{"compound": "rhombohedral GaInRh3S2", "space_group": "R-3m, rhombohedral", "method": "HSE", "cell volume per atom [Å3/atom]": 16.8}
{"compound": "monoclinic HfSi4TiW2", "space_group": "Pm, monoclinic", "system": "substitutional Ga on the Si site (GaSi) (site 1 of 4), 1 in 16", "method": "BEEF-vdW", "density of states within about 0.4 eV of the Fermi energy [states/eV per atom]": 0.508}
{"compound": "monoclinic Mo8Ta2W(100) surface", "space_group": "C2/m, monoclinic", "system": "15.5 Å film", "method": "rMS-RPBEl", "density of states within about 0.2 eV of the Fermi energy [states/eV per atom]": 0.686}
{"compound": "monoclinic HgSe2Zn(010) surface", "space_group": "Cm, monoclinic", "system": "10.3 Å film", "method": "HSE", "theoretical bandgap [eV]": 1.70}
{"compound": "cubic BiDyPd", "space_group": "F-43m, cubic", "system": "substitutional Pb on the Bi site (PbBi), 1 in 8", "method": "HSE", "remark": "doubtful: it includes the strain energy of another functional's geometry", "substitutional energy [eV]": -11.73}
{"compound": "Pt2CuZn", "space_group": "R-3m", "system": "(11-20) surface, 4.1 Å film", "method": "r2SCAN+SOC", "work function φ [eV]": 4.83}
{"compound": "hexagonal FeNi6Pt", "space_group": "P-6m2, hexagonal", "method": "MVS", "magnetic moment per atom [μB per atom]": 1.02}
{"compound": "monoclinic Hg3MgO2S2", "space_group": "C2, monoclinic", "method": "HSE", "theoretical bandgap [eV]": 0.65}
{"compound": "Li3Ba2NbN4", "space_group": "C2/c", "system": "(001) surface, 9.6 Å film", "method": "r²SCAN", "ionisation energy [eV]": 3.06}
{"compound": "SrPt4ZnSb", "space_group": "P-1", "system": "neutral Pt vacancy (site 3 of 4), 42-atom cell", "method": "r²SCAN", "mean outward displacement of first-shell atoms from the defect site [Å]": -0.101, "greatest distance moved by any host atom [Å]": 0.476}
{"compound": "Au3Cu7", "space_group": "P-1", "system": "neutral Cu-on-Au antisite (next to 2 Au and 10 Cu), 30-atom cell", "method": "vdW-DF-cx", "density of states within about 0.4 eV of the Fermi energy [states/eV per atom]": 0.286}
{"compound": "tetragonal thallium monosulfide", "space_group": "I4/mcm, tetragonal", "system": "substitutional Cd on the Tl site (CdTl) (4-fold site), 1 in 16", "method": "optB88-vdW", "remark": "doubtful: it includes the strain energy of another functional's geometry", "substitutional energy [eV]": -0.60}